At the r²SCAN level, Pb2NpTeO8 (space group P2_1/c, no. 14) shows a magnetization M of 0.08 Bohr magnetons per atom.

According to r²SCAN, Ta2Fe5AlB2 (space group P4/mbm, no. 127) has a magnetization M of 0.02 Bohr magnetons per atom.